DFT results

Q: What does r2SCAN give for ScGa2Al6 in #12?
A: The field gradient Vzz (Sc) is -1.35 ×10²¹ V/m², the field gradient's asymmetry (Sc) is 0.06, the quadrupole coupling size (Sc) is 7.20 MHz, the highest NQR line (Sc) is 1.54 MHz, the field gradient Vzz (Ga) is 5.45 ×10²¹ V/m² and the field gradient's asymmetry (Ga) is 0.09.

Task: estimate the r2SCAN+rVV10 result for Ba8Bi5F in I-4.
Answer: electron density of states mass 0.29 m_e, effective density of conduction states at 300 K 3.9e+18 per cm³, distance to the next conduction band 0.38 eV, hole mass 0.61 m_e, hole density of states mass 1.2 m_e and effective density of valence states at 300 K 3.5e+19 per cm³

Task: estimate the r2SCAN result for Y2Pd3GaGe4 in #115.
Answer: field gradient Vzz (Y) 5.24 ×10²¹ V/m², field gradient's asymmetry (Y) 0.06, field gradient Vzz (Ga) -2.96 ×10²¹ V/m², field gradient's asymmetry (Ga) 0.00, quadrupole coupling size (Ga) 12.2 MHz and highest NQR line (Ga) 6.12 MHz

Q: What does r2SCAN shifted to the HSE06 gap give for Ga2Si2O7 in #14?
A: The onset of direct absorption at 1 per μm is 6.09 eV, the calculated onset above band gap is 0.25 eV, the onset of direct absorption at 10 per μm is 7.28 eV, the direct absorption at 589 nm is 0.00 per μm and the efficiency of an ideal solar cell 0.5 μm thick by direct absorption is 0.0 %.

Q: What does r2SCAN give for SmCoIn5 in #123?
A: The resistivity times mean free path along worst axis is 30.7 ×10⁻¹⁶ Ω m².

Task: estimate the r2SCAN shifted to the HSE06 gap result for Eu2H3Br in #164.
Answer: calculated onset above band gap 0.31 eV, onset of direct absorption at 10 per μm 2.23 eV, direct absorption at 589 nm 7.8 per μm and efficiency of an ideal solar cell 0.5 μm thick by direct absorption 22.2 %

Task: estimate the r2SCAN result for RhSi in #62.
Answer: absorption of a small sphere in water (400 to 700 nm) 7.1 μm²/μm³ and absorption of a small sphere in water (700 to 1350 nm) 4.5 μm²/μm³

Task: estimate the r2SCAN+rVV10 result for La4PNTe2 in P2/m.
Answer: interband ε2 (3 eV) 5.6 and interband ε2 (5 eV) 8.1